We ran PBEsol ΔSCF on r2SCAN+rVV10 geometries on a C atom (in C4H13N2Zr; bonded to 3 H and N; C-N 1.45 Å; one of 3 alike) of the adsorbed product of the step O-Zr(NMe2)3* → O-ZrH(NMe2)2* + MeN=CH2 (earlier: Zr(NMe2)4 binds at O-H and loses NMe2 as HNMe2) on α-cristobalite SiO2(101) with 4.9 single silanols per nm² (coverage 0.61 per nm²) (remark: its lab check passed, but had no case like this; the product may have lower forms) and found that its core-level C 1s binding energy (from the vacuum level of the adsorbate-free surface, calibrated to one measured line) is 290.87 eV. When a C atom (bonded to 3 H and B; one of 3 alike) of intact adsorbed BMe3 on hydroxylated alpha-phase Al$_2$O$_3$ (0001) with 15.3 × 10¹⁴ bridging OH groups per cm² (coverage = 0.73/nm2) is calculated with r2SCAN ΔSCF on r2SCAN+rVV10 geometries (remark: its lab check passed, but had no case like this), the core-level C 1s binding energy (from the vacuum level of the adsorbate-free surface, calibrated to one measured line) is 287.91 eV. We ran RPBE ΔSCF on r2SCAN+rVV10 geometries on a C atom (in C2H6N; bonded to 3 H and N; one of 6 alike) of reacted Sn(NMe2)4 (split into C2H6NSn (on Si and Ti), 2 × C2H6N (on Ti) and C2H6N (on Si)) on clean (001) face of TiSi$_2$ in the C54 structure (coverage = 0.64/nm2) (remark: its lab check passed, but had no case like this; the thin slab distorts; the surface is metastable, as it has a lower form; other products may be lower) and found that its core-level C 1s binding energy (from the Fermi level, calibrated to one measured line) is 285.46 eV. We ran r2SCAN ΔSCF on r2SCAN+rVV10 geometries on a C atom (in C6H17N2OZr; bonded to 2 H, N and C; one of 2 alike) of the adsorbed product of the step O-Zr(NEtMe)3* + H2O → O-Zr(NEtMe)2(OH)* + HNEtMe (earlier: Zr(NEtMe)4 binds at O-H and loses NEtMe as HNEtMe) on OH-terminated m-ZrO$_2$($\bar{1}$11) (4.5 bridging OH nm⁻²) (coverage = 0.75/nm2) (remark: its lab check passed, but had no case like this; the product may have lower forms) and found that its core-level C 1s binding energy (from the vacuum level of the adsorbate-free surface, calibrated to one measured line) is 290.48 eV. We ran r2SCAN ΔSCF on r2SCAN+rVV10 geometries on a C atom (bonded to H, O and 2 C) of intact adsorbed iPrOH on Mo(110), with half a layer of O in threefold hollows (2×1) (coverage 0.89 per nm²) and found that its core-level C 1s binding energy (from the Fermi level, calibrated to one measured line) is 286.84 eV. We ran r2SCAN ΔSCF on r2SCAN+rVV10 geometries on a C atom (in C4H10Al; bonded to 2 H, C and Al; C-C 1.53 Å, C-Al 2.01 Å) of the adsorbed product of the step O-H* + AlEt3 → O-AlEt2* + C2H6 on hydroxylated monoclinic HfO2(-111), with 2.3 terminal OH and 2.3 bridging OH per nm² (coverage 0.76 per nm²) (remark: its lab check passed, but had no case like this; the product may have lower forms) and found that its core-level C 1s binding energy (from the vacuum level of the adsorbate-free surface, calibrated to one measured line) is 288.58 eV. We ran PBEsol ΔSCF on r2SCAN+rVV10 geometries on a C atom (bonded to 2 H, C and S) of intact adsorbed BuSH on adsorbate-free Ru(0001) (coverage = 0.99/nm2) (remark: its lab check passed, but had no case like this; at best metastable, as a reacted form is lower) and found that its core-level C 1s binding energy (from the Fermi level, calibrated to one measured line) is 284.90 eV. We ran PBEsol ΔSCF on r2SCAN+rVV10 geometries on a C atom (in C2H6Ga; bonded to 3 H and Ga; one of 2 alike) of reacted GaMe3 (split into C2H6Ga (on Si) and CH3 (on Si)) on dimerized Si(100) (2×1) with a monolayer of F, one on each dimer atom (coverage = 0.85/nm2) (remark: its lab check passed, but had no case like this; other products may be lower) and found that its core-level C 1s binding energy (from the vacuum level of the adsorbate-free surface, calibrated to one measured line) is 289.37 eV. When a C atom (in CH3; bonded to 3 H, and to Ir of the surface) of the adsorbed product of the step SiMe3* → SiMe2* + Me* (earlier: SiMe3(NMe2) dissociates at its bond to NMe2) on adsorbate-free Ir(111) (coverage = 0.98/nm2) is calculated with r2SCAN ΔSCF on r2SCAN+rVV10 geometries (remark: its lab check passed, but had no case like this; the product may have lower forms), the core-level C 1s binding energy (from the Fermi level, calibrated to one measured line) is 282.83 eV. We ran RPBE ΔSCF on r2SCAN+rVV10 geometries on a C atom (in C9H17HfN2; bonded to H, 2 C and Hf; one of 5 alike) of the adsorbed product of the step HfCp(NMe2)3 → Hf(C5H5)(NMe2)2* + NMe2* on bare TiN(100) (coverage 0.86 per nm²) (remark: its lab check passed, but had no case like this; the program warned about the relaxation's electronic state; the product may have lower forms) and found that its core-level C 1s binding energy (from the Fermi level, calibrated to one measured line) is 285.31 eV.